Calculated properties

When BaHgSe2 in No. 62 is calculated with r2SCAN+rVV10, the hole mass in the heaviest direction is 3.45 mₑ, the holes' distance to the next band at their edge is 0.26 eV, the electrons' least distance to the next band, among the states near their edge is 0.37 eV, the holes' least distance to the next band, among the states near their edge is 0.13 eV, the distance from the electrons' edge to the other spin's is 0.00 eV and the distance from the holes' edge to the other spin's is 0.00 eV.
We ran r2SCAN+rVV10 on mercurous tungstate in No. 15 and found that its hole mass in the heaviest direction is 3.59 mₑ, its holes' distance to the next band at their edge is 0.64 eV, its electrons' least distance to the next band, among the states near their edge is 0.12 eV, its holes' least distance to the next band, among the states near their edge is 0.37 eV, its distance from the electrons' edge to the other spin's is 0.00 eV and its distance from the holes' edge to the other spin's is 0.00 eV.
When thallium selenite in No. 12 is calculated with r2SCAN+rVV10, the hole mass in the heaviest direction is 2.02 mₑ, the holes' distance to the next band at their edge is 0.45 eV, the electrons' least distance to the next band, among the states near their edge is 0.20 eV, the holes' least distance to the next band, among the states near their edge is 0.22 eV, the mean mass of the heavier carrier is 1.21 mₑ and the ratio of the heavier carrier's mean mass to the lighter one's is 2.11.
We ran r2SCAN+rVV10 on W2SBr2 in No. 63 (remark: or more) and found that its hole mass in the heaviest direction is 50 mₑ.